[r2SCAN] zirconium oxide ZrO2 (#12): D_calc = 4.592 g cm⁻³, average nearest-neighbour interatomic distance = 2.006 Å, a-axis length = 13.26 Å, cell parameter along the b axis = 3.986 Å, lattice parameter c = 7.058 Å, cell angle beta (conventional cell) = 107.2 deg; vs lab value: ZrO2 (phase not stated): density = 6.1 g/cm³ (ceramic, hot isostatically pressed)
[PBEsol] thallium vanadium selenide Tl3VSe4 (#217), +4.5% (111) biaxial strain, out-of-plane dimension fixed: wavenumber of the lowest-lying optical phonon at the Brillouin zone centre (negative if imaginary) = 25.05 cm-1, one-third of the trace of the high-frequency dielectric tensor = 8.886, static refractive index n(0) averaged over directions = 2.981
[HISS+SOC] CdGeP2 (#115), with the lattice vectors of ZnGeP2: calculated band gap = 0.97 eV; vs lab value: unstrained CdGeP2 (chalcopyrite, I-42d): band gap = 1.8 eV (298 K)
[HSEsol] CuIn (P6/mmm): atomic volume = 18.0 Å³ per atom